Simulation summary

1. BiSb$_2$Te$_3$ (space group No. 164): r2SCAN+rVV10 shear modulus 20.9 GPa, Young's modulus 51.7 GPa, Poisson ratio 0.24, density 6.95 g/cm³, hydrostatic bulk modulus 30.0 GPa, universal anisotropy index 2.3
2. NbPd$_5$As (space group No. 123): r2SCAN shear modulus 45.0 GPa, Young's modulus 124 GPa, Poisson ratio 0.38, density 10.4 g/cm³, hydrostatic bulk modulus 172 GPa, universal anisotropy index 0.83